Formula	Space group	System	Functional	Remark	Top optical phonon [cm⁻¹]
HgZn₃Se₂Te₂	P3m1, no. 156	uniaxial strain ε = -1.5% along [112̄0]	Stillinger-Weber (force field)	without LO-TO splitting	319
CsAuS	Cmcm, no. 63	-	DFT-PBEsol	without LO-TO splitting	330
Ca2ScWS3O3	P1	-	DFT-r2SCAN	without LO-TO splitting	792
cubic titanium(IV) sulfide	Fd3̄m, no. 227	-	PET-OMAD-S (machine-learned potential)	without LO-TO splitting	366
ordered Sn₀.₂₅Ge₀.₁₂₅Si₀.₆₂₅	Cmm2, no. 35	-	DFT-PBEsol	without LO-TO splitting	449
MgY₂SnO₆	R3̄, no. 148	-	r²SCAN+D3(BJ)	without LO-TO splitting	687
RbCu₂VS₄	Ama2, no. 40	applied [100]–[010] shear of +2.25%	DFT-HSE06	without LO-TO splitting	495
CdZn3O4	R3m	-0.8% biaxial strain in the (11-20) plane	SevenNet-l3i5 (machine-learned potential)	without LO-TO splitting	553
ordered W₀.₂₅Mo₀.₇₅Te₂	Imm2, no. 44	+1.5% (010) biaxial strain	r²SCAN+rVV10	without LO-TO splitting	289
V2PdCu	P4/mmm	-	DFT-PBEsol	without LO-TO splitting	260
Mg2GeSe4	Fd-3m	at 1.5 GPa	DFT-r2SCAN	without LO-TO splitting	329
Sc₂AlSiGe	Imm2, no. 44	-	DFT-r2SCAN	without LO-TO splitting	388
YLu2F3Br6	C2/m	-	rVV10	without LO-TO splitting	508
Ca₄Pt	Pm3̄m, no. 221	using the Ca₄Ni cell parameters	PET-OMat-S (machine-learned potential)	without LO-TO splitting	243
SrGdAu₂Ga₂	P3̄m1, no. 164	-	DFT-PBEsol	without LO-TO splitting	179
2H delafossite YCuO₂	-	uniaxial strain ε = +0.8% along [0001]	r²SCAN+D3(BJ)-ATM	without LO-TO splitting	728